r2SCAN meta-GGA predicts that Y_i^{×} in In6Y2La [P6/mmm, No. 191] (calculated in a cell of 27 atoms) has a max. displacement of host atoms of 1.199 Å.

r2SCAN meta-GGA predicts that Va_Nb^{×} (site 3 of 3) in Nb10Si6C [P-31m, No. 162] (calculated in a cell of 34 atoms) has a max. displacement of host atoms of 0.109 Å.

r2SCAN meta-GGA predicts that H_i^{×} in Al7P3As4 [P1, No. 1] (calculated in a cell of 28 atoms) has a max. displacement of host atoms of 0.391 Å.

r2SCAN meta-GGA predicts that K_i^{×} in TlSe-type InKS2 (calculated in a cell of 32 atoms) has a max. displacement of host atoms of 1.307 Å.

r2SCAN meta-GGA predicts that La_i^{×} in Ir4La8Ba [P-1, No. 2] (calculated in a cell of 26 atoms) has a max. displacement of host atoms of 1.454 Å.

r2SCAN meta-GGA gives Al_i^{×} in Al3NiSr3Ge2 [P31m, No. 157] (calculated in a cell of 27 atoms) a max. displacement of host atoms of 0.779 Å.

r²SCAN+D3(BJ) predicts that a neutral S interstitial in Hf3ZrS5Te3 [P3m1] (48-atom cell) has a max. displacement of host atoms of 1.046 Å.

r2SCAN meta-GGA gives O_i^{×} in Ni6CoMn [C2/m, No. 12] (calculated in a cell of 32 atoms) a max. displacement of host atoms of 0.156 Å.

r2SCAN meta-GGA gives La_i^{×} in AuLaSi [P63/mmc, No. 194] (calculated in a cell of 24 atoms) a max. displacement of host atoms of 0.930 Å.

r2SCAN meta-GGA predicts that Si_i^{×} in Ru5La2Si4 [Fmmm, No. 69] (calculated in a cell of 33 atoms) has a max. displacement of host atoms of 0.588 Å.

r²SCAN+D3(BJ) gives O_i^{×} in Zr2Hf3S6Se4 [P3m1, No. 156] (calculated in a cell of 45 atoms) a max. displacement of host atoms of 2.402 Å.

r2SCAN meta-GGA gives O_i^{×} in AlIn4N2As3 [P1, No. 1] (calculated in a cell of 30 atoms) a max. displacement of host atoms of 2.553 Å.

r2SCAN meta-GGA gives O_i^{×} in AlPt3Sc2 [R-3m, No. 166] (calculated in a cell of 24 atoms) a max. displacement of host atoms of 0.320 Å.

r2SCAN meta-GGA gives Se_i^{×} in Pd2AsSe [P21/c, No. 14] (calculated in a cell of 32 atoms) a max. displacement of host atoms of 0.831 Å.

r2SCAN meta-GGA predicts that a neutral O interstitial in V4CrCo [P4/mmm] (24-atom cell) has a max. displacement of host atoms of 0.326 Å.

r2SCAN meta-GGA gives C_i^{×} in PdRhV6 [Pm-3, No. 200] (calculated in a cell of 32 atoms) a max. displacement of host atoms of 0.406 Å.

HSE06 hybrid DFT gives Va_Sn^{×} in SnPb3SSe3 [Amm2, No. 38] (calculated in a cell of 32 atoms) (remark: doubtful: the cells may differ in a second way, such as a distortion that only some of them made, so their differences needn't come from the stated change) a max. displacement of host atoms of 0.600 Å.

r2SCAN meta-GGA gives K_i^{×} in HgLiKF6 [P312, No. 149] (calculated in a cell of 27 atoms) a max. displacement of host atoms of 0.367 Å.

DFT (PBEsol) gives K_i^{×} in MnKSbI6 [P312, No. 149] (calculated in a cell of 27 atoms) a max. displacement of host atoms of 0.269 Å.

r2SCAN meta-GGA gives H_i^{×} in AlIn2Zr3 [P4/mmm, No. 123] (calculated in a cell of 24 atoms) a max. displacement of host atoms of 0.120 Å.

r2SCAN meta-GGA gives a neutral N vacancy (site 3 of 4) in Mg3GeSi4N8 [C2] (32-atom cell) a max. displacement of host atoms of 1.303 Å.

HSE06 hybrid DFT predicts that O_i^{×} in Al2Ga3ScN6 [P-4m2, No. 115] (calculated in a cell of 48 atoms) has a max. displacement of host atoms of 0.785 Å.

r2SCAN meta-GGA predicts that Va_Ga^{×} in GaZnMg [C2/m, No. 12] (calculated in a cell of 24 atoms) has a max. displacement of host atoms of 2.110 Å.

DFT (PBEsol) gives a neutral S vacancy (site 3 of 3) in Gd3CuSnS7 [P63] (24-atom cell) a max. displacement of host atoms of 0.356 Å.